Q: What does PBE give for SrPd₂As₂ (P4/nmm, tetragonal) (remark: doubtful: it includes the strain energy of another functional's geometry)?
A: The formation energy from the elements is -0.74 eV per atom.

Task: estimate the non-SCC DFTB (tight binding) result for α-cristobalite SiO₂.
Answer: relative energy E_rel (reference: P6422 structure) -1.74 meV atom⁻¹

Q: What does PBEsol give for Al₄NAs₂Sb (Pmm2, orthorhombic)?
A: The cell volume per atom is 20.1 A^3/atom.

Q: What does MACE-MPA-0 (machine-learned potential) give for Ba₃RhNbO₇ (I4mm, tetragonal)?
A: The wavenumber of the lowest-lying optical phonon at the Brillouin zone centre (negative if imaginary) is -67.20 1/cm.

Task: estimate the LDA result for ZnHgS₂ (R3̄m, rhombohedral).
Answer: cell volume per atom 17.5 A^3/atom

Task: estimate the PBE+D3(BJ) result for AuAlNCl (R3m, rhombohedral).
Answer: calculated density 5.902 g/cc, nearest-neighbor distance averaged over all atoms 2.085 Å and unit cell dimension a 3.794 Å

Q: What does optB88-vdW give for Ba₂RuTaO₆ (Fm3̄m, cubic)?
A: The net magnetic moment μ is 0.10 μ_B/atom.

Task: estimate the PBE result for CoNi₂Al₃ (P4/mmm, tetragonal).
Answer: theoretical Eg 0.00 eV